DFT results

Si6C6H7 [Cm, No. 8] by DD-r2SCANH -> calculated bandgap 4.21 eV